First-principles data

Crystal; System; Theory; Result
vapor-phase conversion of RuCl2(CO)3 and Si2H6 into RuHCl(CO)3 and SiH3SiH2Cl by exchange of ligands; -; ωB97X-D3(BJ); "r_Ru–H (new bond in product 1) 1.54 Å; MBO(Ru–H) for the new bond in the first product 0.92; Hirshfeld partial charge on the Ru atom of the first product 0.27 e; length of the newly formed Si–Cl bond in the second product 2.06 Å; Mayer bond index for the Si-Cl bond formed in the second product 1.11; Hirshfeld charge of the reaction-site Si atom in the second product 0.25 e"
gaseous RuH2Cl2⁻; doublet, anion of: dichlorodihydridoruthenium; ωB97X-D3(BJ); "center–ligand internuclear distance R(Ru–H) 1.534 Å; center–ligand internuclear distance R(Ru–Cl) 2.317 Å; Cl-Ru-Cl bond angle 167 °; bond angle ∠(Cl–Ru–H) 95 °; H-Ru-H bond angle 71 °"
gas-phase reaction Ru(EtCp)2 + SiH(NH2)3 → RuH(EtCp) + Si(NH2)3(cyclo[C(CH2CH3)CHCHCHCH]); "second reactant: a molecular model of a hydride on nitride; surface modeled: silicon nitride"; ωB97X-D3(BJ); "r_Ru–H (new bond in product 1) 1.66 Å; MBO(Ru–H) for the new bond in the first product 0.91; Hirshfeld partial charge on the Ru atom of the first product 0.29 e; length of the newly formed Si–C bond in the second product 1.92 Å; Mayer bond index for the Si-C bond formed in the second product 0.85; Hirshfeld charge of the silicon atom in the second product 0.45 e"